Calculated properties

crystal, system, method, remark, result
a-InGaZnO4 (6.9 OH/nm²), "surface Ga atom (bonded to 4 O, and to O of the adsorbate; 2.3 Å below the adsorbate-free surface's top heavy atom) beside intact adsorbed iPrOH, surface coverage 0.86 nm⁻²", PBEsol ΔSCF on r2SCAN+rVV10 geometries, "its lab check passed, but had no case like this; one small patch, and a learned potential made the glass; the surface is metastable, as it has a lower form", EB(Ga 2p3/2) − EB(substrate Ga 2p3/2) 0.53 eV
GaN(10-10) with one OH on each surface Ga atom and one H on each surface N atom, surface Ga atom (bonded to O and 3 N; 1.7 Å below the surface's top heavy atom; one of 6 alike), r2SCAN ΔSCF on r2SCAN+rVV10 geometries, "its lab check passed, but had no case like this", EB(Ga 2p3/2) − EB(substrate Ga 2p3/2) 0.11 eV; Ga 2p3/2 initial-state shift vs. the substrate line -0.29 eV; final-state (screening) contribution to the Ga 2p3/2 binding energy shift from the substrate line 0.40 eV
bare β-Ga2O3(010), "surface Ga atom (bonded to 3 O, and to O of the adsorbate; 0.2 Å below the adsorbate-free surface's top heavy atom) beside reacted acetylacetone (enol) (split into C5H7O2 (on Ga) and H (on O)), coverage 0.73 per nm²", PBEsol ΔSCF on r2SCAN+rVV10 geometries, "its lab check passed, but had no case like this; the surface is metastable, as it has a lower form; other products may be lower", EB(Ga 2p3/2) − EB(substrate Ga 2p3/2) -0.08 eV